r2SCAN+rVV10 gives the reaction CH3* + H* → CH4(g) (recombinative desorption) at two top atoms that face each other across a trough (Al-CH3 and As-H) on otherwise clean AlAs(110) (1.36 nm² cell) (remark: charges from the smooth valence density) a transition-state Bader charge of the reacting aluminum atom of 2.02 e, a transition-state Bader charge of the reacting arsenic atom of -1.65 e, a transition-state Bader charge of the reacting hydrogen atom of 0.16 e and a transition-state Bader charge of the reacting carbon atom of -0.69 e.